Simulation summary

ωB97M-V/SMD//B3LYP-D4 run on third saddle point along the reaction coordinate for Si–Ge cleavage by OH⁻ in water (SiGe modeled as a SiH(GeH3)(SiH3)-GeH3 cluster), 3 further explicit waters, etchant at 1 mol/L, associative path; at this point: H transfer finished: IAO atomic charge at the Si centre = 0.72 e, q_IAO(leaving Ge) = -0.10 e